Calculations on Mo substituting for Al at the Σ5 (310)[001] symmetric tilt grain boundary in CsCl-type NiAl (1.29 solute atoms per nm²) with GGA-PBEsol (remark: not checked against measurements) yield a segregation energy from the same sort of site in bulk NiAl (negative if bound) (most stable site) of -0.39 eV.